{"compound": "bimolecular gas-phase insertion step SiHCl + NiCl2 → Ni(SiHCl2)Cl", "method": "ωB97X-D3(BJ)", "reacting Ni-Cl bond length in reactant 1 [angstrom]": 2.07, "Mayer bond order of the first reactant's reacting nickel–chlorine bond": 1.15, "Hirshfeld charge q_Ni in reactant 1 [e]": 0.41}